Simulation summary

At the HSE06+D3(BJ) level, substitutional iodine on the sulfur site (site 1 of 3) in monoclinic ordered GaTe₀.₂₅S₀.₇₅ in Cm (1-in-12 replacement) shows a substitutional energy of 2.11 eV. According to SCAN+rVV10, a neutral Si vacancy (site 3 of 5) in MoSi5C6 in P3m1 (48-atom cell, from the pure elements) (remark: doubtful: it includes the strain energy of another functional's geometry) has a formation enthalpy of 6.98 eV. At the rev-vdW-DF2 level, substitutional cadmium on the aluminum site (next to 1 Al and 3 Te) in monoclinic GaAl₂Te₃ in C2/m (1-in-12 replacement) (remark: doubtful: the moment doesn't fit the electron count, so bands are partly filled on this k-mesh) shows a net spin magnetic moment per cell of 0.720 Bohr magnetons and a largest on-site spin moment of 0.056 Bohr magnetons. At the DFT (r2SCAN) level, substitutional hafnium on the copper site in B2 PdCu (1-in-16 replacement) shows a lattice parameter along the a axis of 3.001 Å, an avg. dopant–NN distance (8 neighbors) of 2.640 Å and a relative variation of the volume per atom of 1.815 %. According to DFT (r2SCAN), orthorhombic TiW₃N₄ in Imm2 has a density of electronic states g(E) within roughly 0.4 eV on either side of the Fermi level of 0.384 states/eV per atom. At the HISS level, trigonal ordered InP₀.₇₅As₀.₂₅ in P3m1 shows an electron band mass of 0.08 mₑ. At the r2SCAN+rVV10 level, the orthorhombic MgHf₂O₅ (001) surface in Cmcm (10.4 Å thick film) shows an ionization energy of 5.66 eV. At the DFT (r2SCAN) level, Y substituting for Ta (site 2 of 2) in TaSe3 in P21/m (1 in 8) shows a density of electronic states g(E) within roughly 0.4 eV on either side of the Fermi level of 0.155 states/eV per atom. According to B1WC, orthorhombic Pb₄SeTeS₂ in Cmmm has a calculated electronic band gap of 0.73 eV. According to hybrid DFT (HSE06), the neutral silicon vacancy (site 1 of 3) in tetragonal La₂Rh₃GaSi₄ in P4̄m2 (relative to the pure elements, supercell of 30 atoms) (remark: doubtful: it includes the strain energy of another functional's geometry) has a formation enthalpy of 2.14 eV. According to PET-OMat-S (machine-learned potential), orthorhombic Ir₄Co₆AgRh in Fmm2 has a volume per atom of 13.1 Å³ per atom. According to SevenNet-l3i5 (machine-learned potential), the orthorhombic LaCoC₂ (010) surface in Amm2 (11.3 Å thick film) has a surface energy σ of 1.53 J/m2.